Calculations on Al substituting for In in La3RhIn3Si2 [P31m] (1 in 9) with r2SCAN yield a ΔE_sub of 0.02 eV.

Calculations on the (101̄0) face of Sc₃FeIn₃Ge₂ [#189] (12.2 Å thick film) with r2SCAN (remark: doubtful: it includes the strain energy of another functional's geometry) yield a surface energy γ of 1.12 J/m^2.

With r2SCAN, we obtain for the (100) surface of Y3Pt2Ni [P21/m] (10.9 Å film) a surface energy γ of 1.16 J/m^2.

Calculations on the neutral Bᵢ defect in SrAg₃Se₃ [#148] (vs. pure elements, 28 atoms/cell) with PET-OMAD-S (machine-learned potential) yield a formation energy E_f of 0.16 eV.